wurtzite carborundum, starting from the wurtzite structure by SCAN (remark: doubtful: it includes the strain energy of another functional's geometry) -> relative energy vs. the R3m polymorph 2.49 meV/atom
tetragonal Cd2SeTe (P-4m2) by WC -> relative energy vs. the R3m polymorph -3.18 meV/atom